{"formula": "BiMnPd5", "sg": "P4/mmm, #123", "case": "neutral antisite Mn on the Bi sublattice, 28-atom cell, from the pure elements", "xc": "r²SCAN", "ΔEf [eV]": 0.92}
{"formula": "GaIn2P2Sb", "sg": "C2/m, #12", "xc": "HSE06", "atomic volume [Å3/atom]": 21.5}
{"formula": "Au7Bi2CdPd8", "sg": "Cm, #8", "xc": "PBEsol", "average bond length from Au to its 12 closest atoms [Å]": 2.865, "average bond length from Cd to its 12 closest atoms [Å]": 2.870}
{"formula": "Fe4Ni3Pt", "sg": "P4/mmm, #123", "case": "Mn substituting for Ni (site 1 of 3), 1 in 12", "xc": "r²SCAN+rVV10", "electronic density of states near the Fermi level (within about 0.4 eV) [states/eV per atom]": 0.633, "DOS spin polarization near EF [%]": -56.01, "total magnetic moment per cell [Bohr magnetons]": 59.18, "largest on-site spin moment [Bohr magnetons]": 3.574}
{"formula": "double perovskite CoO6Pb2Te", "sg": "C2/m, #12", "case": "Ga substituting for Co, 1 in 4", "xc": "PBEsol", "substitution energy [eV]": -2.11}
{"formula": "MgSi4Sr", "sg": "P6/mmm, #191", "xc": "vdW-DF2", "atomic volume [Å3/atom]": 21.4}
{"formula": "ordered PbS0.6Se0.4", "sg": "C2/m, #12", "xc": "PBEsol", "a [Å]": 14.02, "unit cell dimension b [Å]": 4.230, "lattice constant c [Å]": 10.37}
{"formula": "GaIn2Zr(100) slab", "sg": "I4/mmm, #139", "case": "6.1 Å film", "xc": "PBEsol", "electronic density of states near the Fermi level (within about 0.2 eV) [states/eV per atom]": 0.725}
{"formula": "GaNiO3(100) slab", "sg": "R-3, #148", "case": "8.2 Å film", "xc": "HSE06", "remark": "doubtful: it includes the strain energy of another functional's geometry", "surface formation energy [J m-2]": 1.14}
{"formula": "AgCNO", "sg": "R-3, #148", "case": "neutral O monovacancy, 24-atom cell, from the pure elements", "xc": "rVV10", "remark": "doubtful: it includes the strain energy of another functional's geometry", "ΔEf [eV]": 0.34}
{"formula": "AlCoV2", "sg": "I4/mmm, #139", "case": "neutral vanadium monovacancy (next to 5 Al, 4 Co and 5 V), 32-atom cell", "xc": "PBEsol+DMFT", "largest persistent d-electron local moment in the paramagnet [Bohr magnetons]": 0.428, "highest instantaneous on-site magnetic moment of the d electrons [Bohr magnetons]": 1.972}
{"formula": "Au4RhSc5", "sg": "P4/mmm, #123", "case": "neutral Au monovacancy (14-fold site), 40-atom cell, from the pure elements", "xc": "r²SCAN+SOC", "remark": "doubtful: it includes the strain energy of another functional's geometry", "ΔEf [eV]": 1.99}